InTe (indium monotelluride) (P63/mmc), sheet, 2 layers thick by r2SCAN => ionization energy 5.31 eV